First-principles data

Calculations on the (010) surface of BiCuO2 (space group Pbca) with r2SCAN+U (remark: perhaps lowered by a distortion) yield a surface formation energy of 0.20 J/m^2.
Calculations on GaTe (space group I4/mcm) with r2SCAN+rVV10 yield a formation enthalpy of -0.23 eV per atom. Experimentally, GaTe (C2/m) has a formation enthalpy of -78.8 kJ/mol (298 K, calorimetry).
With r2SCAN+U, we obtain for the (130) surface plane of Tl₂Ni₂O₇ (space group C2) (spin polarization neglected) (remark: may be polar) a surface formation energy of 0.97 J/m^2.
With HSE, we obtain for Zr₄TaN₇ (space group C2/m) a V/N of 11.7 Å³/atom.
Calculations on TlGa8Al3O17 (space group R3m) (no spin) with r²SCAN yield a formation enthalpy of -2.33 eV per atom.
Calculations on the (111) surface plane of Mg₅Hg₂Ga (space group I4/mcm) with r²SCAN yield a work function of 3.81 eV.
Calculations on hP6-WB₂ (spin-orbit: if heavy) with the Boltzmann equation for a metal (on r2SCAN's electron-phonon coupling, with PBEsol's spin-orbit correction) yield a ρ_ph(300 K) of 13.26 micro-ohm cm, a r2SCAN electron-phonon resistivity at 300 K in the lowest-resistivity direction, including any SOC correction of 7.65 micro-ohm cm, a ratio of worst-direction to best-direction resistivity in r2SCAN, after any SOC correction of 2.74, an electronic mean free path ℓ at T = 300 K from r²SCAN, with any spin–orbit coupling correction included of 23.4 nm, an electron transport relaxation time τ_tr at 300 K (Drude model, r2SCAN, incl. any SOC correction) of 37.3 fs and an electrical resistivity of a square nanowire 8 nm wide at 300 K (r2SCAN, with any SOC correction) of 21.5 micro-ohm cm.
With r2SCAN+D4, we obtain for WSiTe (space group P4/nmm) a G of 37 GPa and an elastic modulus (E) of 93 GPa.
Calculations on LiAg₂SbSeS₃ (space group P2₁/c) with r²SCAN yield a total magnetic moment per atom of 0.00 μB per atom.
Calculations on MgNbO3 (space group R3c) with HSE yield a largest site-resolved magnetic moment of 0.45 μB, a μ_0M of 0.21 T and an energy by which FM order is favored over the best competing order of 6 meV per magnetic atom.
Calculations on TiVO₃ (space group R3̄) with HSE06, on the structure from r2SCAN+U yield a HSE06 electronic dielectric constant of 7.71.
With r²SCAN, we obtain for GdNbO₃ (space group P2₁) a formation enthalpy of -3.26 eV per atom.
With r²SCAN, we obtain for ScTiN2 (space group I41/amd) a bulk elastic modulus of 253 GPa.
Calculations on Sc4TaN5 (space group Immm) with the Boltzmann equation for a metal (r2SCAN, scaled by Ziman's formula, with PBEsol's spin-orbit correction) yield a phonon-limited resistivity at 77 K from the Ziman formula (r2SCAN, including any spin-orbit correction) of 7.74 micro-ohm cm.
With r²SCAN, we obtain for defect chalcopyrite ZnAl₂Te₄ a formation enthalpy of -0.58 eV per atom.
Calculations on Sr21La6O26 (space group Imm2) with r²SCAN yield a G of 56 GPa and an elastic modulus (E) of 140 GPa.
Calculations on Li₂Cu₅S₅ (space group R3m) with r²SCAN yield a difference in reflectivity between polarization directions at a wavelength of 633 nm of 8 points, an avg. imaginary dielectric constant from band-to-band transitions (800–2500 nm) of 9.7, an average C_abs/V of a small sphere in water (λ = 700–1350 nm) of 30.8 μm² per μm³ and an average C_abs/V of a small sphere in water (λ = 400–700 nm) of 13.0 μm² per μm³.
Calculations on LiSiB6 (space group Cmce) (gap: HSE06, wavelength: 350, thickness: 500) with r2SCAN+rVV10 yield a computed Kane energy at the minimum direct band gap of 1.26 eV.
With r²SCAN, we obtain for Cs2GeICl3 (space group Pnma) (window: 120 400) an absolute Raman efficiency of the dominant line in the 120–400 cm⁻¹ window of 1058.3 10⁻⁹ per cm and steradian, a Raman efficiency summed over all non-longitudinal modes between 120 and 400 cm⁻¹ of 2516.8 10⁻⁹ per cm and steradian, a peak area of the strongest Raman mode in the 120–400 cm⁻¹ region normalized to the area of the entire spectrum of 36 % and a maximum zone-center phonon frequency without the nonanalytic correction of 297 cm^-1.
Calculations on Bi₁₇As₂ (space group R3) with r2SCAN+rVV10 yield a formation enthalpy of 0.01 eV per atom.
With r²SCAN, we obtain for ordered CdGe₀.₅Si₀.₅AsP (space group P1) a V/N of 23.1 Å³/atom.
With r2SCAN+rVV10, we obtain for Pr₂O₂Te (space group I4/mmm) (temperature: 300) a c-axis phonon thermal conductivity κ_ph at T = 300 K (Boltzmann transport equation, r²SCAN meta-GGA) of 4.38 W/mK.
With r²SCAN, we obtain for Pt₁₆Sn₁₆S₁₅ (space group R3) a density ρ of 9.80 g/cm^3 and a decomposition energy (negative if stable) of 46 meV atom⁻¹.
Calculations on Lu₄Mo₅Re₃ (space group R3̄m) with r²SCAN yield a formation enthalpy of -0.11 eV per atom.
With HSE, we obtain for Be₃AlN₃ (space group P6₃/mmc) a V/N of 7.1 Å³/atom.
With r²SCAN, we obtain for LiBi2VO6 (space group R3) a total magnetic moment per atom of 0.00 μB per atom.
With r2SCAN+U, we obtain for IrVO₄ (space group I4₁md) a formation enthalpy of -1.72 eV per atom.
With r²SCAN, we obtain for Hf₂Nb₅Tc (space group P4/mmm) a V/N of 18.3 Å³/atom.
Calculations on ZnGa₂GeN₄ (space group I4̄2m) (temperature: 300) with Boltzmann equation in PET-MAD, on a structure that the potential relaxed and DFT didn't yield a MLIP-BTE ⟨κ_lat⟩ at 300 K of 90.76 W/mK, a largest eigenvalue of the κ_l tensor at 300 K (MLIP + BTE) of 92.06 W/mK, a lowest directional lattice thermal conductivity at 300 K from the Boltzmann transport equation with a machine-learning interatomic potential of 90.11 W/mK, a highest-to-lowest directional ratio of lattice thermal conductivity κ_l at 300 K obtained by solving the BTE with a machine learning potential (MLP) of 1.02, a MLIP-BTE average κ_lat at 300 K with no isotope scattering of 101.56 W/mK and a mean relative phonon linewidth at 300 K (BTE, machine-learning potential) of 0.39 %.
Calculations on Cs₂AlBi₂ (space group Pnma) with r2SCAN+rVV10 yield a bulk elastic modulus of 15 GPa.
Calculations on Rb₂AgAlSb₂ (space group Ibam) with r2SCAN+rVV10 yield a decomposition energy (negative if stable) of 5 meV atom⁻¹.
With Boltzmann equation in PET-MAD, on a structure that the potential relaxed and DFT didn't, with Al's mass set to 69.7, we obtain for ZnAl3ON3 (space group P3m1) (temperature: 300, grain: 20, mass of: Al, mass: 69.7) a relative coherence contribution to the lattice thermal conductivity at 300 K (BTE, machine-learned potential, mass of one element modified) of 0.00 %, a proportion of heat-carrying phonon scattering due to 4-phonon interactions at 300 K (Peierls-Boltzmann equation, machine-learning force field, one element assigned a different mass) of 5.0 %, a mean free path Λ_50 at which the normalized cumulative κ_lat reaches 0.5 (BTE with an ML potential, one element's mass modified, T = 300 K) of 178.9 nm, a κ_lat(300 K) along the a axis from the BTE with MLIP force constants and mass substitution on one element of 95.03 W/mK, a lattice thermal conductivity along the b axis at 300 K from the Boltzmann transport equation using a machine-learning potential with the atomic mass of one element changed of 95.03 W/mK and a MLIP-based κ_ph parallel to c at 300 K from the Peierls–Boltzmann equation, with one element assigned a different atomic mass of 50.54 W/mK.